DFT results

a shorted capacitor of polar (Pca21) Hf0.5Zr0.5O2 (001) between Ti-ended TiN(111) electrodes, 10 cation planes thick, ordered alloy, rock-salt TiN strained to fit the film, abrupt single-domain model, polarization counted from cubic fluorite by LDA on r2SCAN+rVV10 geometries (remark: the same calculation in r2SCAN+rVV10 missed its lab check; includes any change in the interface's bonding) → Φ_n(P away from electrode) − Φ_n(P toward electrode) 0.26 eV
ferroelectric Pca2_1 Hf₀.₅Zr₀.₅O₂(111) film sandwiched between Ru(0001) electrodes under short-circuit conditions, 6 cation planes thick, ordered alloy, hcp Ru strained to fit the film, abrupt single-domain model, polarization counted from cubic fluorite, with Si in place of all the outermost cations at its top interface, at the top electrode by PBEsol with a finer k-mesh on r2SCAN+rVV10 geometries (remark: the same calculation in r2SCAN+rVV10 missed its lab check; includes any change in the interface's bonding) → Φ_n(P away from electrode) − Φ_n(P toward electrode) -0.61 eV
ferroelectric Pca2_1 Hf₀.₅Zr₀.₅O₂(001) film sandwiched between Mo(110) electrodes under short-circuit conditions, 8 cation planes thick, ordered alloy, bcc Mo strained to fit the film, abrupt single-domain model, polarization counted from cubic fluorite, with Nb in place of all the outermost cations and 1/2 O added for each outermost cation at its top interface, at the bottom electrode by r2SCAN+rVV10 (remark: this method missed its lab check; includes any change in the interface's bonding) → Φ_n(P away from electrode) − Φ_n(P toward electrode) 0.22 eV, n-type Schottky barrier shift for P away from the electrode relative to P toward it, rescaled to a thick ferroelectric layer 0.24 eV, effective charge-screening length l_eff 0.019 Å
short-circuited SrRuO₃/BaTiO₃/SrRuO₃ (001) capacitor with a tetragonal P4mm film and SrO-terminated electrodes, 17 cation planes thick, ending in TiO2, cubic perovskite SrRuO3 strained to fit the film, abrupt single-domain model, with Zr in place of all the outermost cations at its top interface, at the bottom electrode by LDA on r2SCAN+rVV10 geometries (remark: the same calculation in r2SCAN+rVV10 missed its lab check; a band edge is near the Fermi level in r2SCAN+rVV10, so carriers may spill into the film; includes any change in the interface's bonding) → Φ_n(P away from electrode) − Φ_n(P toward electrode) 0.83 eV
ferroelectric t-PbTiO₃(001) (P4mm) between (001)-oriented platinum plates with no voltage across them, 21 cation planes thick, ending in TiO2, fcc Pt strained to fit the film, abrupt single-domain model by r2SCAN+rVV10 (remark: this method missed its lab check; includes any change in the interface's bonding) → Φ_n(P away from electrode) − Φ_n(P toward electrode) 0.46 eV, n-type Schottky barrier shift for P away from the electrode relative to P toward it, rescaled to a thick ferroelectric layer 0.49 eV, effective charge-screening length l_eff 0.023 Å
ferroelectric Pca2_1 Hf₀.₅Zr₀.₅O₂(001) film sandwiched between W(110) electrodes under short-circuit conditions, 8 cation planes thick, ordered alloy, bcc W strained to fit the film, single domain, polarization counted from cubic fluorite, with Si in place of all the outermost cations at its top interface, at the top electrode by TASK on r2SCAN+rVV10 geometries (remark: the same calculation in r2SCAN+rVV10 missed its lab check; an interface reacted; includes any change in the interface's bonding) → Φ_n(P away from electrode) − Φ_n(P toward electrode) 0.53 eV